First-principles data

- reconstructed OH-terminated amorphous Al2O3 after addition of HCl at 3.6 per nm², recoil ejection of AlCl(OH2) from the surface, 10.38 eV recoil of AlCl(OH2) as a whole along the outward surface normal, 3 Al-O bonds to the surface, Al 1.47 Å below the highest atom, 1.11 nm² cell, 0 K, single trajectory, departing fragment = kicked atoms plus any ligands still attached, minus any atoms that broke away: r2SCAN molecular dynamics (remark: may be off, as the trajectory didn't conserve energy well; a learned potential made the glass) magnetic moment within the departing fragment's atomic spheres at 10.3 fs 0.00 Bohr magnetons, magnetic moment within the departing fragment's atomic spheres at 22.3 fs 0.00 Bohr magnetons, magnetic moment within the departing fragment's atomic spheres at 35.8 fs 0.00 Bohr magnetons, magnetic moment within the departing fragment's atomic spheres at 52.3 fs 0.00 Bohr magnetons, magnetic moment within the departing fragment's atomic spheres at 71.8 fs 0.00 Bohr magnetons, magnetic moment within the departing fragment's atomic spheres at 100.3 fs 0.00 Bohr magnetons
- β-trisilicon tetranitride in P6_3/m, B-Hf pair (BSi–HfSi), charge 0, spin 1/2, about Cs symmetry, nucleus: Si with 4 N at 1.73 to 1.75 Å, 3.31 Å from the atom with the most spin, mean of 2 alike: r2SCAN on HSE06 geometries integrated spin magnetization in the atom's Voronoi volume 0.000 electrons
- amorphous indium gallium oxide with an atomic In:Ga ratio of 1:5, hydroxyl's O at interstitial H (charge +1): r2SCAN ΔSCF (remark: a learned potential made the glass; without the cell's charged background, about 0.2 eV higher per unit of positive charge; some sites include a lasting rearrangement of the glass) chemical shift of the O 1s binding energy with respect to its average in the defect-free film, averaged over the 4 O atoms bound to 1 In and 2 Ga 1.41 eV
- antipolar orthorhombic ZrO2 (Pbca) with 6.25% of the cations replaced by Ta and 3.12% of the anions by N, zero pressure, one Zr30Ta2O62N2 SQS: HSE06 on r2SCAN+rVV10 geometries (remark: not checked against measurements) calculated band gap (counting any defect levels) 4.8 eV
- P21/c Hf0.5Zr0.5O2 with 6.25% of the cations replaced by Ga and 6.25% by P, zero pressure, one Hf14Zr14Ga2P2O64 SQS: r2SCAN+rVV10 lattice parameter β of the monoclinic cell 98.2 degrees, V per cation 34.63 Å³
- clean CoSi2(111) surface with Si–Co–Si trilayer termination, surface Co atom (bonded to 6 Si, and to O and W of the adsorbate; 0.5 Å below the adsorbate-free surface's top heavy atom) beside reacted WOCl4 (split into Cl2OW (on Co and Si), Cl (on Si) and Cl (on Co and Si)), at a coverage of 0.91/nm²: PBEsol ΔSCF on r2SCAN+rVV10 geometries (remark: its lab check passed, but had no case like this; other products may be lower) Co 2p3/2 binding energy shift relative to the substrate peak -0.20 eV
- Al(CH3CH(CH2)CH3)2(iPr-amd) adsorbed on Al-terminated NiAl(100), iPr-amd: N,N'-diisopropylacetamidinate: optB88-vdW//rev-vdW-DF2 (remark: the same calculation in rev-vdW-DF2 missed its lab check) chemisorption or physisorption energy (negative if bound) -2.22 eV, E_form using solid Al and CH4, NH3 and H2 gases as references 7.90 eV
- 2H-molybdenum(IV) selenide in P6_3/mmc, substitutional Cu impurity at the Mo site (CuMo): DD-RSH-CAM (remark: this method missed its lab check on levels) ZPL energy for hole capture by the -2 charge state 1.03 eV, Franck–Condon shift for hole capture at charge -2 0.05 eV, luminescence peak if a centre of charge -2 captures a hole radiatively 0.98 eV, emission FWHM at 300 K for hole capture in charge state -2 0.12 eV
- zinc-blende AlAs in F-43m, Mn on Al's site, in its lowest form at each charge: HSE (remark: not checked against measurements) (0/-1) charge transition level above the VBM at -1.5% hydrostatic volume change 0.366 eV, (0/-1) charge transition level above the VBM at +1.5% hydrostatic volume change 0.344 eV, E_v-referenced 0/-1 charge-state transition energy at -2% biaxial strain in the (001) plane, most favourable orientation 0.375 eV, E_v-referenced 0/-1 charge-state transition energy at +2% biaxial strain in the (001) plane, most favourable orientation 0.320 eV, (0/-1) charge transition level above the VBM at -1% strain under uniaxial stress along [110], most favorable defect orientation 0.350 eV, (0/-1) charge transition level above the VBM at +1% strain under uniaxial stress along [110], most favorable defect orientation 0.343 eV
- monoclinic P21/c ZrO2 with 18.8% cation-site Tb doping and 4.69% of O sites vacant for charge compensation, zero pressure, one Zr26Tb6O61 SQS: r2SCAN+rVV10 lattice parameter β of the monoclinic cell 98.3 degrees, V per cation 36.14 Å³
- amorphous In-Ga-Zn oxide (In:Ga:Zn = 10:1:1), O atom (bonded to 4 In at 2.08 to 2.22 Å), defect-free, quenched sample 5: r2SCAN with semicore states (remark: such values missed their lab check; a learned potential made the glass) C_Q(¹⁷O) -1.73 MHz
- rocksalt magnesium monoxide, B-Li pair (BMg–LiMg), charge 0, Cs symmetry, atom: the defect's B, with 3 O, 2 Mg and 1 Li as neighbours: r²SCAN highest single-atom vibrational wavenumber with all other atoms frozen 1060 1/cm, Einstein wavenumber along the intermediate principal axis (all other atoms fixed) 951 1/cm, single-atom vibrational frequency in the softest direction with all other atoms frozen 638 1/cm
- 4H-carborundum, substitutional Os impurity at the Si site (OsSi), 4H polytype, charge +1, spin 1/2, on the quasi-cubic site of Si, about Cs symmetry, nucleus: Si with 4 C at 1.87 to 1.91 Å, 3.09 Å from the atom with the most spin, mean of 2 alike: PBEsol on HSE06 geometries (remark: the isotropic part lacks core polarization) Si-29 contact hyperfine constant -36.5 MHz, b(²⁹Si) (A∥ = a + 2b) -3.95 MHz
- zinc-blende GaAs in F-43m, Mg on Ga's site next to interstitial H, charge -1, spin 1/2, about Cs symmetry, nucleus: Ga with 4 As at 2.41 to 2.47 Å, 4.86 Å from the atom with the most spin: HSE (remark: this charge is never the stable one; not fully relaxed) integrated spin magnetization in the atom's Voronoi volume 0.027 electrons, PAW-sphere s spin population of the atom 0.012 electrons, site-projected net spin of p character (PAW sphere) 0.012 electrons
- zircon-type hafnium(IV) silicate, Ti-H pair (Ti(Hf)–H(i)), charge 0, spin 1/2, about C1 symmetry, nucleus: O with 1 Si at 1.62 Å, 1 Ti at 2.14 Å and 1 Hf at 2.23 Å, 2.14 Å from the atom with the most spin: DD-PBE0 on HSE06 geometries (remark: the sign means little, as η is near 1) ¹⁷O C_Q 2.86 MHz
- monoclinic gallium sesquioxide, substitutional Pd impurity at the Ga site (PdGa), charge 0, spin 1/2, on the Ga site with 6 O at a mean 2.00 Å, about C1 symmetry, nucleus: O with 2 Ga at 1.83 to 1.84 Å and 1 Pd at 2.00 Å, 2.0 Å from the atom with the most spin: DD-PBE0 on HSE06 geometries ¹⁷O isotropic hyperfine coupling constant -13.1 MHz, A_dip(¹⁷O) (A∥ = A_iso + 2A_dip) -1.73 MHz, ¹⁷O C_Q 8.18 MHz, integrated spin magnetization in the atom's Voronoi volume 0.005 electrons
- gaseous MgPhCl, name: chloro(phenyl)magnesium: r2SCAN-D4//ωB97X-D3(BJ) (remark: not checked against measurements) vertical IE 8.93 eV, adiabatic ionization energy (rearranged cation) 8.02 eV, electron affinity at the fixed neutral geometry 0.23 eV, electron affinity (adiabatic) 0.93 eV, vertical detachment energy of the anion 1.56 eV
- amorphous gallium zinc oxide with an atomic Ga:Zn ratio of 5:1, hydroxyl's O at interstitial H (charge +1): r2SCAN with a full core hole (remark: such values missed their lab check; a learned potential made the glass; some sites include a lasting rearrangement of the glass) spread (1 s.d.) of the shift in the centre of gravity of the O K-edge absorption among 33 sites 0.28 eV, centroid shift of the O K-edge X-ray absorption, same atom with versus without the defect, mean over 24 sites bonded to 2 Ga 1.06 eV, first-moment (centroid) shift ΔE of the O K-edge absorption versus the same atom in the defect-free host, mean for the 3 sites coordinated to 2 Ga and 1 Zn 0.57 eV, first-moment (centroid) shift ΔE of the O K-edge absorption versus the same atom in the defect-free host, mean for the 4 sites coordinated to 1 Ga and 1 Zn 0.81 eV
- Mo(110)-(2×1)-O (θ = 1/2, 3-fold hollow sites), C atom (in C6H18HfN3; bonded to 3 H and N; one of 6 alike) of reacted Hf(NMe2)4 (split into C6H18HfN3 (on Mo and O) and C2H6N (on Mo)), at a coverage of 0.89/nm²: r2SCAN ΔSCF on r2SCAN+rVV10 geometries (remark: not checked against measurements; other products may be lower) core-level C 1s binding-energy shift (relative to C bonded to 3 H and N in gaseous Hf(NMe2)4, a mean over 8 such atoms, after adding the adsorbate-free surface's work function) -0.58 eV, initial-state part of the C 1s shift (relative to C bonded to 3 H and N in gaseous Hf(NMe2)4, a mean over 8 such atoms, after adding the adsorbate-free surface's work function) 1.29 eV, final-state (screening) part of the C 1s shift (relative to C bonded to 3 H and N in gaseous Hf(NMe2)4, a mean over 8 such atoms, after adding the adsorbate-free surface's work function) -1.87 eV
- w-aluminium nitride, substitutional Re impurity at the Al site (ReAl), charge -1, spin 5/2, about C3v symmetry, nucleus: Re with 4 N at 2.09 to 2.15 Å, part of the defect and with the most spin: HSE integrated spin magnetization in the atom's Voronoi volume 3.446 electrons, PAW-sphere s spin population of the atom 0.047 electrons, site-projected net spin of p character (PAW sphere) 0.142 electrons, d-projected spin magnetization within the atom's PAW sphere 3.004 electrons
- reactant-side complex (gas-phase ligand exchange, MoF5 + AlH(CH3)2 → MoHF4 + Al(CH3)2F), spin doublet: PBE0-D3(BJ)//ωB97X-D3(BJ) (remark: not checked against measurements) enthalpy relative to the separated reactants at 298 K -127.9 kJ/mol
- cubic yttrium sesquioxide, Al-Hf pair (AlY–HfY), charge +1, on the Y site with 6 O at 2.25 to 2.33 Å and the Y site with 6 O at 2.28 Å, atom: O with 1 Hf at 2.05 Å and 2 Y at 2.21 to 2.26 Å, 2.0 Å from the defect: r2SCAN ΔSCF (remark: such values missed their lab check) O 1s core-level binding energy shift from the defect-free crystal 0.07 eV, initial-state contribution to the O 1s core-level shift relative to the perfect crystal 0.11 eV, final-state contribution to the O 1s core-level shift relative to the perfect crystal -0.04 eV
- pristine (001) facet of m-HfO2, O atom (bonded to O and 2 Hf of the surface) of adsorbed atomic O, at a coverage of 0.95/nm²: r2SCAN ΔSCF on r2SCAN+rVV10 geometries (remark: its lab check passed, but had no case like this; the surface is metastable, as it has a lower form) initial-state component of the O 1s binding energy shift with respect to the substrate line 1.47 eV
- HfCp(NMe2)3 adsorbed on a free monolayer of WS2, undissociated, 0.72 molecules/nm²: ωB97M-V//r2SCAN+rVV10 (remark: not checked against measurements) E_slab+ads − E_slab − E_ads,free -0.91 eV